Computed values

Within DD-r2SCAN, tungsten at an interstitial site in GaN (M_tot = 1 μ_B at q = +3, M_tot = 2 μ_B at q = +2, metastable state at q = +2) (remark: such barriers missed their lab check, and real ones can be far lower) is found to have a ΔEb for e⁻ capture (Marcus), initial charge state +3 of 0.20 eV and a Marcus-theory energy barrier to hole capture, initial charge +2 of 0.86 eV.

Within DFT-HSE06, beryllium substituting for hafnium in monoclinic HfO2 (M_tot = 0 μ_B at q = 0, M_tot = 1 μ_B at q = -1, metastable state at q = 0) (remark: it has rearranged away from the named sites; the same atoms are lower as another defect; one charge is never the lowest (negative U); the host also self-traps holes; from an extrapolated curve; such barriers missed their lab check, and real ones can be far lower) is found to have a Marcus-theory energy barrier to hole capture, initial charge -1 of 0.38 eV.

Within DFT-r2SCAN, gold at an interstitial site in alpha-Al2O3 (space group R-3c, rhombohedral) (M_tot = 0 μ_B at q = +1, M_tot = 1 μ_B at q = 0, metastable state at q = +1) (remark: one charge is never the lowest (negative U); such barriers missed their lab check, and real ones can be far lower) is found to have a ΔEb for e⁻ capture (Marcus), initial charge state +1 of 0.26 eV and a Marcus-theory energy barrier to hole capture, initial charge 0 of 1.95 eV.

Copper substituting for silicon in alpha-quartz SiO2 (space group P3221, trigonal) (spin-polarized, total moment 4 μB at charge state +1 and 3 μB at charge state 0) was studied in DD-r2SCAN (remark: the same atoms are lower as another defect; the carrier changes its orbital on the way; such barriers missed their lab check, and real ones can be far lower), where its Marcus-theory energy barrier to hole capture, initial charge 0 equals 0.34 eV.

Within DD-r2SCAN, interstitial Sc in diamond cubic Si (space group Fd-3m) (net spin 2 μB at charge +1 and 3 μB at charge 0) (remark: the spin is unsure; such barriers missed their lab check, and real ones can be far lower) is found to have a ΔEb for e⁻ capture (Marcus), initial charge state +1 of 0.22 eV.

Within DFT-HSE06, a defect pair of a vacancy on the oxygen sublattice and hydrogen at an interstitial site in monoclinic Ga2O3 (O sublattice position coordinated by 4 Ga atoms, mean separation 2.01 Å, total spin magnetization 0 μB (charge state +3), 1 μB (charge state +2), metastable state of the +2 defect) (remark: one charge is never the lowest (negative U); the pair isn't bound at some charges; the host also self-traps holes; from an extrapolated curve; such barriers missed their lab check, and real ones can be far lower) is found to have a Marcus-theory energy barrier to hole capture, initial charge +2 of 1.68 eV.